Relaxed structures from a DFT study of the etch step (*Ge)SiCl3 + HCl(g) → *GeH + SiCl4(g) (HCl breaking the last Si-Ge back bond) on Ge(111), with one H on each top Ge atom

They can include metastable forms, forms that only their symmetry keeps from distorting, and reference structures, such as a clean host or a free molecule. Many lattices were held, and may come from another functional. Learned potentials proposed many of the starting structures, and made any amorphous part.

A slab (4 Cl, 54 Ge, 18 H and 1 Si atoms), relaxed in r2SCAN+rVV10 with the first 27 atoms held:
77
Lattice="11.9997 0 0 -5.9999 10.3921 0 0 0 27.5" pbc="T T F"
H 0 0 6
H 4 0 6
H 8 0 6
H -2 3.464 6
H 2 3.464 6
H 6 3.464 6
H -4 6.928 6
H 0 6.928 6
H 4 6.928 6
Ge 0 0 7.541
Ge 4 0 7.541
Ge 8 0 7.541
Ge -2 3.464 7.541
Ge 2 3.464 7.541
Ge 6 3.464 7.541
Ge -4 6.928 7.541
Ge 0 6.928 7.541
Ge 4 6.928 7.541
Ge 0 2.309 8.358
Ge 4 2.309 8.358
Ge 8 2.309 8.358
Ge -2 5.773 8.358
Ge 2 5.773 8.358
Ge 6 5.773 8.358
Ge -4 9.237 8.358
Ge 0 9.237 8.358
Ge 4 9.237 8.358
Ge -0.004 2.308 10.795
Ge 4 2.31 10.791
Ge 8.003 2.308 10.795
Ge -2 5.77 10.788
Ge 2 5.772 10.802
Ge 6 5.773 10.801
Ge -4.002 9.238 10.79
Ge 0.002 9.237 10.79
Ge 4 9.242 10.803
Ge 2.002 1.154 11.6
Ge 6.001 1.153 11.6
Ge 10 1.155 11.635
Ge -0.001 4.617 11.611
Ge 4.002 4.617 11.628
Ge 8.003 4.617 11.611
Ge -2 8.082 11.589
Ge 2.002 8.083 11.621
Ge 6 8.083 11.623
Ge 5.997 1.149 14.036
Ge 2.008 1.15 14.035
Ge -1.999 8.088 14.018
Ge 10.002 1.154 14.084
Ge 0.001 4.615 14.052
Ge 4.004 4.589 14.082
Ge 8.004 4.616 14.051
Ge 1.985 8.09 14.073
Ge 6.016 8.09 14.075
Ge 1.988 3.446 14.846
Ge 6.022 3.444 14.844
Ge -1.997 3.469 14.849
Ge -3.975 6.925 14.833
Ge -0.021 6.925 14.832
Ge 4.002 6.92 14.824
Ge -1.997 10.385 14.829
Ge 0.019 0.011 14.852
Ge 7.989 0.011 14.854
H 0.077 0.037 16.396
H 7.936 0.035 16.399
H 1.96 3.402 16.388
H 6.063 3.399 16.386
H -1.994 3.486 16.399
H -3.92 6.946 16.379
H -0.071 6.948 16.378
H -1.993 10.357 16.377
Si 4.001 6.939 17.198
Cl 2.359 5.98 17.973
Cl 5.638 5.958 17.97
Cl 4.019 8.835 17.963
H 4.165 3.722 18.447
Cl 4.038 2.445 18.49

A slab (4 Cl, 54 Ge, 18 H and 1 Si atoms), relaxed in r2SCAN+rVV10 with the first 27 atoms held:
77
Lattice="11.9997 0 0 -5.9999 10.3921 0 0 0 27.5" pbc="T T F"
H 0 0 6
H 4 0 6
H 8 0 6
H -2 3.464 6
H 2 3.464 6
H 6 3.464 6
H -4 6.928 6
H 0 6.928 6
H 4 6.928 6
Ge 0 0 7.541
Ge 4 0 7.541
Ge 8 0 7.541
Ge -2 3.464 7.541
Ge 2 3.464 7.541
Ge 6 3.464 7.541
Ge -4 6.928 7.541
Ge 0 6.928 7.541
Ge 4 6.928 7.541
Ge 0 2.309 8.358
Ge 4 2.309 8.358
Ge 8 2.309 8.358
Ge -2 5.773 8.358
Ge 2 5.773 8.358
Ge 6 5.773 8.358
Ge -4 9.237 8.358
Ge 0 9.237 8.358
Ge 4 9.237 8.358
Ge 0.001 2.311 10.795
Ge 4.003 2.31 10.792
Ge 8.001 2.31 10.794
Ge -1.998 5.774 10.794
Ge 2.002 5.773 10.794
Ge 6.004 5.777 10.797
Ge -3.998 9.238 10.797
Ge -0.001 9.237 10.793
Ge 4.005 9.238 10.796
Ge 2.004 1.156 11.609
Ge 6.003 1.152 11.609
Ge 10.002 1.155 11.612
Ge 0.003 4.619 11.614
Ge 4.006 4.617 11.61
Ge 8.004 4.619 11.614
Ge -1.998 8.081 11.619
Ge 2.001 8.084 11.604
Ge 6.006 8.085 11.627
Ge 6.006 1.148 14.049
Ge 2.009 1.158 14.049
Ge 2.002 8.08 14.043
Ge 10.004 1.155 14.054
Ge 0.004 4.62 14.058
Ge 4.008 4.617 14.052
Ge 8.007 4.619 14.058
Ge -1.998 8.08 14.064
Ge 6.007 8.085 14.073
Ge 0.01 0.011 14.839
Ge 4.006 0 14.843
Ge -1.994 3.461 14.847
Ge 2.009 3.466 14.839
Ge 6.01 3.454 14.832
Ge 0.008 6.928 14.846
Ge 4.001 6.926 14.821
Ge 2.008 10.385 14.838
Ge -3.995 6.924 14.86
H 0.02 0.044 16.387
H 4.007 0.008 16.394
H 6.023 3.425 16.381
H -1.988 3.456 16.397
H 2.016 3.46 16.39
H -3.99 6.915 16.41
H 0.026 6.929 16.396
H 3.974 6.923 16.359
H 2.005 10.373 16.389
Cl 5.168 5.166 18.632
Cl 5.583 8.442 18.572
Cl 2.574 7.167 19.065
Si 4.55 6.923 19.42
Cl 4.882 6.918 21.413

A slab (4 Cl, 54 Ge, 18 H and 1 Si atoms), relaxed in r2SCAN+rVV10 with the first 27 atoms held:
77
Lattice="11.9997 0 0 -5.9999 10.3921 0 0 0 27.5" pbc="T T F"
H 0 0 6
H 4 0 6
H 8 0 6
H -2 3.464 6
H 2 3.464 6
H 6 3.464 6
H -4 6.928 6
H 0 6.928 6
H 4 6.928 6
Ge 0 0 7.541
Ge 4 0 7.541
Ge 8 0 7.541
Ge -2 3.464 7.541
Ge 2 3.464 7.541
Ge 6 3.464 7.541
Ge -4 6.928 7.541
Ge 0 6.928 7.541
Ge 4 6.928 7.541
Ge 0 2.309 8.358
Ge 4 2.309 8.358
Ge 8 2.309 8.358
Ge -2 5.773 8.358
Ge 2 5.773 8.358
Ge 6 5.773 8.358
Ge -4 9.237 8.358
Ge 0 9.237 8.358
Ge 4 9.237 8.358
Ge -0.002 2.312 10.795
Ge 4 2.315 10.791
Ge 8.003 2.308 10.794
Ge -1.997 5.771 10.789
Ge 2.002 5.777 10.801
Ge 6.002 5.775 10.801
Ge -4.003 9.238 10.791
Ge 0.005 9.236 10.789
Ge 4.003 9.24 10.803
Ge 2.002 1.156 11.596
Ge 6 1.153 11.594
Ge 10.002 1.155 11.629
Ge 0.003 4.62 11.616
Ge 4.002 4.621 11.628
Ge 8.005 4.619 11.608
Ge -1.998 8.083 11.59
Ge 2.004 8.084 11.626
Ge 6.001 8.082 11.63
Ge 2.008 1.153 14.029
Ge 6 1.15 14.028
Ge 8.01 4.621 14.048
Ge -1.996 8.091 14.021
Ge 10.001 1.154 14.077
Ge 0.002 4.617 14.058
Ge 4.003 4.595 14.084
Ge 1.985 8.09 14.078
Ge 6.017 8.091 14.082
Ge 0.017 0.016 14.85
Ge 1.991 3.445 14.848
Ge 6.027 3.447 14.834
Ge -3.972 6.928 14.839
Ge -0.02 6.927 14.841
Ge 4.002 6.923 14.831
Ge -1.995 10.391 14.824
Ge 7.99 0.012 14.851
Ge -1.996 3.466 14.852
H 0.075 0.048 16.395
H 7.941 0.041 16.397
H 1.968 3.392 16.391
H 6.077 3.39 16.376
H -1.997 3.477 16.402
H -3.916 6.94 16.385
H -0.074 6.952 16.386
H -1.992 10.369 16.371
Si 3.989 6.927 17.205
Cl 5.624 5.929 17.974
Cl 2.34 5.982 17.97
Cl 4.033 8.819 17.979
H 4.472 3.685 18.398
Cl 4.094 2.461 18.492

A slab (4 Cl, 54 Ge, 18 H and 1 Si atoms), relaxed in r2SCAN+rVV10 with the first 27 atoms held:
77
Lattice="11.9997 0 0 -5.9999 10.3921 0 0 0 27.5" pbc="T T F"
H 0 0 6
H 4 0 6
H 8 0 6
H -2 3.464 6
H 2 3.464 6
H 6 3.464 6
H -4 6.928 6
H 0 6.928 6
H 4 6.928 6
Ge 0 0 7.541
Ge 4 0 7.541
Ge 8 0 7.541
Ge -2 3.464 7.541
Ge 2 3.464 7.541
Ge 6 3.464 7.541
Ge -4 6.928 7.541
Ge 0 6.928 7.541
Ge 4 6.928 7.541
Ge 0 2.309 8.358
Ge 4 2.309 8.358
Ge 8 2.309 8.358
Ge -2 5.773 8.358
Ge 2 5.773 8.358
Ge 6 5.773 8.358
Ge -4 9.237 8.358
Ge 0 9.237 8.358
Ge 4 9.237 8.358
Ge -0.002 2.304 10.791
Ge 3.999 2.311 10.796
Ge 7.996 2.308 10.789
Ge -2.003 5.77 10.788
Ge 2 5.775 10.799
Ge 5.999 5.776 10.798
Ge -4.004 9.236 10.797
Ge 0.004 9.231 10.795
Ge 4 9.23 10.801
Ge 5.998 1.15 11.601
Ge 2.002 1.153 11.611
Ge 9.996 1.151 11.603
Ge -0.002 4.614 11.597
Ge 4.002 4.621 11.623
Ge 7.999 4.615 11.604
Ge -2 8.079 11.6
Ge 2.003 8.078 11.64
Ge 6 8.079 11.638
Ge 6 1.146 14.037
Ge 9.999 1.15 14.041
Ge -0.01 4.616 14.033
Ge 8.004 4.613 14.043
Ge -1.999 8.078 14.036
Ge 2.006 1.138 14.053
Ge 4.012 4.609 14.077
Ge 1.992 8.082 14.097
Ge 6.012 8.083 14.093
Ge 8 0.014 14.849
Ge 6.02 3.445 14.842
Ge 1.988 3.457 14.807
Ge 10.002 3.456 14.831
Ge -3.979 6.914 14.847
Ge -0.016 6.912 14.845
Ge -1.987 10.379 14.838
Ge -0.003 0.012 14.851
Ge 4.005 6.921 14.877
H -0.004 0.059 16.394
H 7.996 0.069 16.394
H 6.057 3.419 16.388
H -1.988 3.458 16.38
H 1.94 3.484 16.362
H -3.924 6.89 16.392
H -0.063 6.881 16.39
H -1.969 10.369 16.384
Si 4.002 6.907 17.272
H 2.105 2.23 17.632
Cl 3.977 5.004 18.034
Cl 5.652 7.843 18.037
Cl 2.36 7.869 18.024
Cl 2.166 1.305 18.527

A slab (4 Cl, 54 Ge, 18 H and 1 Si atoms), relaxed in r2SCAN+rVV10 with the first 27 atoms held:
77
Lattice="11.9997 0 0 -5.9999 10.3921 0 0 0 27.5" pbc="T T F"
H 0 0 6
H 4 0 6
H 8 0 6
H -2 3.464 6
H 2 3.464 6
H 6 3.464 6
H -4 6.928 6
H 0 6.928 6
H 4 6.928 6
Ge 0 0 7.541
Ge 4 0 7.541
Ge 8 0 7.541
Ge -2 3.464 7.541
Ge 2 3.464 7.541
Ge 6 3.464 7.541
Ge -4 6.928 7.541
Ge 0 6.928 7.541
Ge 4 6.928 7.541
Ge 0 2.309 8.358
Ge 4 2.309 8.358
Ge 8 2.309 8.358
Ge -2 5.773 8.358
Ge 2 5.773 8.358
Ge 6 5.773 8.358
Ge -4 9.237 8.358
Ge 0 9.237 8.358
Ge 4 9.237 8.358
Ge -0.002 2.313 10.795
Ge 3.999 2.314 10.79
Ge 8.003 2.306 10.79
Ge -1.996 5.77 10.794
Ge 1.999 5.774 10.803
Ge 6.001 5.773 10.801
Ge -4.001 9.237 10.791
Ge 0.004 9.235 10.789
Ge 4.003 9.236 10.803
Ge 2.002 1.155 11.595
Ge 6 1.153 11.589
Ge 10.002 1.153 11.62
Ge 0.002 4.618 11.63
Ge 4 4.62 11.627
Ge 8.004 4.614 11.608
Ge -1.997 8.083 11.596
Ge 2.004 8.082 11.626
Ge 6.004 8.08 11.631
Ge 2.005 1.151 14.03
Ge 5.993 1.151 14.02
Ge 8.006 4.611 14.049
Ge -1.994 8.086 14.031
Ge 10.001 1.152 14.063
Ge 0.002 4.616 14.077
Ge 4.003 4.6 14.08
Ge 1.988 8.091 14.078
Ge 6.027 8.093 14.085
Ge 4.002 -0.001 14.825
Ge 7.987 0.017 14.841
Ge 6.016 3.444 14.839
Ge -3.969 6.915 14.836
Ge 4.008 6.929 14.828
Ge 0.013 0.019 14.85
Ge 1.998 3.442 14.853
Ge 10.001 3.459 14.855
Ge -0.014 6.929 14.853
H 4.023 0.007 16.372
H 0.051 0.066 16.392
H 7.936 0.051 16.386
H 1.999 3.377 16.398
H 6.03 3.386 16.386
H 9.993 3.458 16.404
H -3.898 6.902 16.377
H -0.061 6.957 16.397
Si 4.001 6.943 17.202
Cl 2.386 5.966 17.987
Cl 5.682 6.026 17.972
Cl 3.999 8.846 17.958
H 7.022 8.165 18.43
Cl -4.092 9.092 18.505
